Within HSE06+D3, PtPS (Pbcn, no. 60) is found to have a computed band gap Eg of 2.40 eV.